Al2 Se2 Te2 Zn1 (No. 5) was studied in GGA-PBE, where its cell volume per atom equals 28.7 Å^3/atom.